Calculated properties

Rb2SiSe3 (C2/m) was studied in HSE06, where its theoretical smallest valence-to-conduction band separation at the same k-point equals 3.04 eV and its bandgap calculated with spin–orbit coupling (SOC) equals 2.92 eV.
Within r²SCAN, BaMgGa3 (I-4m2) is found to have a Mg quadrupolar coupling magnitude of 6.69 MHz and a Mg NQR frequency ν_NQR (highest line) of 2.01 MHz.